## 0.25 ML O(hcp)/Ru(0001)-(2×2), surface O atom (bonded to 3 Ru, and to Ga of the adsorbate; 0.1 Å above the adsorbate-free surface's top heavy atom) beside intact adsorbed GaCl3, adsorption density 0.99 nm⁻²
r2SCAN+rVV10 results
remark: at best metastable, as a reacted form is lower
minimum O–Ru bond length: 2.08 Å
maximum O–Ru bond length: 2.10 Å
r(O_surf–Ga_ads): 1.90 Å